potassium cyanide (KCN) in No. 9 was studied in DFT-r2SCAN, where its effective mass mn* for electrons 6° away from [101] equals 0.69 m_0, its conduction-band effective mass along b equals 0.76 m_0 and its effective mass mn* for electrons 12° away from [10−1] equals 2.2 m_0.
NaH2I in Pmmn was studied in r²SCAN+rVV10, where its electron effective mass me* along the a direction equals 0.33 m_0, its conduction-band effective mass along b equals 0.33 m_0 and its electron effective mass me* along the c direction equals 0.59 m_0.
Within DFT-r2SCAN, vanadium tetraphosphide (VP4) in No. 15 is found to have an effective electron mass at 5° to the a direction of 0.50 m_0, an electron effective mass at 5° from the normal to the ab plane of 1.1 m_0 and a conduction-band effective mass along b of 3.9 m_0.
Within DFT-r2SCAN, beta-Na2PO3F is found to have a conduction-band effective mass along b of 0.50 m_0, an electron effective mass me* along the a direction of 0.55 m_0 and an electron effective mass me* along the c direction of 0.56 m_0.
Within DFT-r2SCAN, La2Th2O7 in P-4m2 is found to have an effective mass of conduction electrons within the a–b plane of 0.71 m_0 and an electron effective mass me* along the c direction of 2.5 m_0.
C2HAgN4O2 in No. 14 was studied in r²SCAN+rVV10, where its electron effective mass me* along the a direction equals 4.8 m_0, its conduction-band effective mass along b equals 5.8 m_0 and its effective electron mass along c* equals 32 m_0.
KNa2SbSe4 in No. 121 was studied in r²SCAN+rVV10, where its effective mass of conduction electrons within the a–b plane equals 0.80 m_0 and its electron effective mass me* along the c direction equals 0.66 m_0.
Within r²SCAN+rVV10, C10H14CuO4 in No. 14 is found to have a conduction-band effective mass along b of 31 m_0.